According to r2SCAN+rVV10, the (10-10) surface of wadeite-type HfRb<sub>2</sub>Si<sub>3</sub>O<sub>9</sub> has a CBM depth below vacuum (semi-local functional) of 1.18 eV and a semilocal ionisation potential IP = E<sub>vac</sub> − E<sub>V</sub> of 6.79 eV.
According to r2SCAN+rVV10, the (110) surface of orthorhombic CrFeZnO<sub>4</sub> in #74 has a CBM depth below vacuum (semi-local functional) of 4.27 eV and a semilocal ionisation potential IP = E<sub>vac</sub> − E<sub>V</sub> of 4.90 eV.
At the r2SCAN level, tetragonal NiTlS in #129 (remark: the magnetic order is undecided) shows a highest magnetic moment on any atom of 0.79 μ_B, a spontaneous magnetization of 0.00 T, an unsigned degree of spin polarisation at E<sub>F</sub> of 0.00 % and an energy advantage of parallel spin alignment over the best alternative arrangement of -2 meV per magnetic atom.
According to PBEsol, a dilute As solute in orthorhombic Nb<sub>3</sub>B<sub>4</sub> in #71 has a dilute heat of solution of As of 2.48 eV, a solution energy of As referenced to its chemical potential at saturation of 3.10 eV and a volume change per As solute atom of 10.1 Å^3.